{"formula": "tetragonal Cs3SnF5", "sg": "I4cm, No. 108", "xc": "DFT-HSE06", "calculated band gap [eV]": 4.8}
{"formula": "monoclinic Rb2MnTiCl6", "sg": "C2/m, No. 12", "xc": "DFT-HSE06", "calculated band gap [eV]": 2.7}
{"formula": "orthorhombic InU2Se6", "sg": "Immm, No. 71", "xc": "DFT-r2SCAN", "calculated band gap [eV]": 0.0}
{"formula": "orthorhombic Mg2AsN3", "sg": "Cmc21, No. 36", "xc": "DFT-HSE06", "calculated band gap [eV]": 4.1}